Simulation summary

Na2SO4 (space group Cmcm) was studied in PBE, where its lowest optical phonon at the zone centre (negative if imaginary) equals 41.40 cm⁻¹. Nb₅C₂N₃ (space group R-3m) was studied in PET-OMAD-S (machine-learned potential), where its lowest optical phonon at the zone centre (negative if imaginary) equals 85.80 cm⁻¹. ThTe₂ (space group Pnma) was studied in SevenNet-0 (machine-learned potential), where its lowest optical phonon at the zone centre (negative if imaginary) equals 36.60 cm⁻¹. Within LDA, Ge₂BiSbSe₅ (space group R3m) is found to have a lowest optical phonon at the zone centre (negative if imaginary) of 30.39 cm⁻¹. Within PBEsol, wurtzite ZnTe (+1.5% (0001) biaxial strain) is found to have a lowest optical phonon at the zone centre (negative if imaginary) of 42.00 cm⁻¹. Within MACE-MPA-0 (machine-learned potential), InLiO (space group P4₂22) is found to have a lowest optical phonon at the zone centre (negative if imaginary) of -213.2 cm⁻¹. rock-salt InN (+1.5% (001) biaxial strain) was studied in LAK, where its lowest optical phonon at the zone centre (negative if imaginary) equals 241.9 cm⁻¹. Sc₂BGe₂ (space group I4/mmm) was studied in PBE, where its lowest optical phonon at the zone centre (negative if imaginary) equals -111.0 cm⁻¹. rock-salt VC (space group Fm-3m) (+1% biaxial strain in the (001) plane) was studied in r2SCAN, where its lowest optical phonon at the zone centre (negative if imaginary) equals 500.5 cm⁻¹. Within PET-MAD-S 1.6 (machine-learned potential), ordered In₀.₅Ga₀.₅P (space group P3m1) is found to have a lowest optical phonon at the zone centre (negative if imaginary) of 66.21 cm⁻¹. Within r2SCAN, CdZnSSe (space group Pmm2) is found to have a lowest optical phonon at the zone centre (negative if imaginary) of 61.99 cm⁻¹. Within PBE, CaF₂ (space group Fm-3m) (-0.5% uniaxial deformation along [001]) is found to have a lowest optical phonon at the zone centre (negative if imaginary) of 235.4 cm⁻¹. CsCl-type CoAl (+1% (110) biaxial strain) was studied in EAM (force field), where its lowest optical phonon at the zone centre (negative if imaginary) equals 344.5 cm⁻¹. MoSiC₂ (space group P3m1) (+1.6% (0001) biaxial strain) was studied in PET-OMat-S (machine-learned potential), where its lowest optical phonon at the zone centre (negative if imaginary) equals 130.9 cm⁻¹. antifluorite Rb₂Se (space group Fm-3m) (+0.8% (110) biaxial strain) was studied in r2SCAN+D3(BJ)-ATM, where its lowest optical phonon at the zone centre (negative if imaginary) equals 77.20 cm⁻¹, its mean electronic relative permittivity equals 3.106 and its long-wavelength refractive index (mean over directions) equals 1.762. InAgP₂O₆ (space group C2) was studied in MACE-MPA-0+D3(BJ) (machine-learned potential), where its lowest optical phonon at the zone centre (negative if imaginary) equals -56.95 cm⁻¹. Within LDA, hexagonal Ag2O (space group P-3m1) is found to have a lowest optical phonon at the zone centre (negative if imaginary) of 135.1 cm⁻¹. In₂NAs (space group P3m1) was studied in PBEsol, where its lowest optical phonon at the zone centre (negative if imaginary) equals 47.34 cm⁻¹. Li₂TaNbO₆ (space group R-3) was studied in SevenNet-l3i5 (machine-learned potential), where its lowest optical phonon at the zone centre (negative if imaginary) equals -99.75 cm⁻¹. Within MACE-MPA-0 (machine-learned potential), Li2MgPb (space group P63/mmc) is found to have a lowest optical phonon at the zone centre (negative if imaginary) of -84.17 cm⁻¹. hcp Ag (space group P6₃/mmc) (+3% (0001) biaxial strain) was studied in PET-OMat-S (machine-learned potential), where its lowest optical phonon at the zone centre (negative if imaginary) equals 67.95 cm⁻¹. Within revTPSS, AlN (space group P6₃/mmc) (+1.5% uniaxial deformation along [11-20]) is found to have a lowest optical phonon at the zone centre (negative if imaginary) of 165.3 cm⁻¹. BaCaAsI (space group Pmm2) was studied in PBE, where its lowest optical phonon at the zone centre (negative if imaginary) equals 23.61 cm⁻¹. Within MACE-MPA-0 (machine-learned potential), HfSnS₄ (space group Cm) is found to have a lowest optical phonon at the zone centre (negative if imaginary) of 17.85 cm⁻¹. Within PET-OMat-S (machine-learned potential), HfTiV₂O₈ (space group Cm) is found to have a lowest optical phonon at the zone centre (negative if imaginary) of -94.52 cm⁻¹. Within MACE-MPA-0 (machine-learned potential), TiHf₂NbSi₈ (space group Pmm2) is found to have a lowest optical phonon at the zone centre (negative if imaginary) of 78.51 cm⁻¹. Ga₃P₂Bi (space group I-4m2) was studied in PET-OMAD-S (machine-learned potential), where its lowest optical phonon at the zone centre (negative if imaginary) equals 54.28 cm⁻¹. Al3GaAs4 (space group P-43m) (-2.25% biaxial strain in the (111) plane) was studied in PBEsol, where its lowest optical phonon at the zone centre (negative if imaginary) equals 73.47 cm⁻¹. Within Stillinger-Weber (force field), CdHgZnS3 (space group P3m1) is found to have a lowest optical phonon at the zone centre (negative if imaginary) of 56.38 cm⁻¹. Within SevenNet-0 (machine-learned potential), ordered Cd₃P₀.₅As₁.₅ (space group R-3m) is found to have a lowest optical phonon at the zone centre (negative if imaginary) of -51.94 cm⁻¹. Within MACE-MPA-0 (machine-learned potential), C (space group Fd-3m) (-3% uniaxial strain along [001], other dimensions held) is found to have a lowest optical phonon at the zone centre (negative if imaginary) of 1193 cm⁻¹. ordered In₀.₅Al₀.₅N (space group P3m1) (uniaxial [0001] strain of +1.5%, laterally clamped) was studied in PBEsol, where its lowest optical phonon at the zone centre (negative if imaginary) equals 143.4 cm⁻¹.